According to a fit to the RPA's screening (on r²SCAN's bands), Cs2Se5 [P212121] has an inverse screening radius of 1.14 Å⁻¹.
According to a fit to the RPA's screening (on r²SCAN's bands), CuLuO2 [No. 166] has an inverse screening radius of 1.37 Å⁻¹.
According to a fit to the RPA's screening (on r²SCAN's bands), W2Ag2O7 [No. 2] has an inverse screening radius of 1.38 Å⁻¹.
At the a fit to the RPA's screening (on r²SCAN's bands) level, Bi2Ba2O5 [No. 14] shows an inverse screening radius of 1.31 Å⁻¹.
At the a fit to the RPA's screening (on r²SCAN's bands) level, olivine-type GaYCaO4 shows an inverse screening radius of 1.39 Å⁻¹.
According to a fit to the RPA's screening (on r²SCAN's bands), wurtzite LiCl has an inverse screening radius of 1.24 Å⁻¹.
At the a fit to the RPA's screening (on r²SCAN's bands) level, Ti4ZrPb5O15 [No. 35] shows an inverse screening radius of 1.38 Å⁻¹.
According to a fit to the RPA's screening (on r²SCAN's bands), huntite-type SmAl3B4O12 has an inverse screening radius of 1.48 Å⁻¹.
At the a fit to the RPA's screening (on r²SCAN's bands) level, GaGeO3 [P-31m] shows an inverse screening radius of 1.37 Å⁻¹.
According to a fit to the RPA's screening (on r²SCAN's bands), Li3SbO4 [No. 217] has an inverse screening radius of 1.41 Å⁻¹.
At the a fit to the RPA's screening (on r²SCAN's bands) level, LaSbS3 [P21/c] shows an inverse screening radius of 1.26 Å⁻¹.
According to a fit to the RPA's screening (on r²SCAN's bands), orthorhombic GaLaO3 has an inverse screening radius of 1.48 Å⁻¹.
According to a fit to the RPA's screening (on r²SCAN's bands), Zn2AsN3 [No. 36] has an inverse screening radius of 1.43 Å⁻¹.
According to a fit to the RPA's screening (on r²SCAN's bands), layered perovskite TiSr2O4 has an inverse screening radius of 1.42 Å⁻¹.
According to a fit to the RPA's screening (on r²SCAN's bands), ordered Cd0.8Zn0.2Te [No. 160] has an inverse screening radius of 1.13 Å⁻¹.
At the a fit to the RPA's screening (on r²SCAN's bands) level, AlNaK2As2 [No. 72] shows an inverse screening radius of 1.10 Å⁻¹.
At the a fit to the RPA's screening (on r²SCAN's bands) level, CaCdZn2S4 [I-42m] shows an inverse screening radius of 1.23 Å⁻¹.
At the a fit to the RPA's screening (on r²SCAN's bands) level, ilmenite-type ZnSiO3 shows an inverse screening radius of 1.54 Å⁻¹.
According to a fit to the RPA's screening (on r²SCAN's bands), CdSc2O4 [Fd-3m] has an inverse screening radius of 1.41 Å⁻¹.
According to a fit to the RPA's screening (on r²SCAN's bands), Cd2GeSe4 [No. 121] has an inverse screening radius of 1.18 Å⁻¹.
At the a fit to the RPA's screening (on r²SCAN's bands) level, ilmenite-type ZnGeO3 [No. 148] shows an inverse screening radius of 1.50 Å⁻¹.
At the a fit to the RPA's screening (on r²SCAN's bands) level, AlYCaO4 [No. 107] shows an inverse screening radius of 1.48 Å⁻¹.
According to a fit to the RPA's screening (on r²SCAN's bands), ScBiCa2O6 [No. 14] has an inverse screening radius of 1.40 Å⁻¹.
According to a fit to the RPA's screening (on r²SCAN's bands), BiCaO3 [No. 14] has an inverse screening radius of 1.31 Å⁻¹.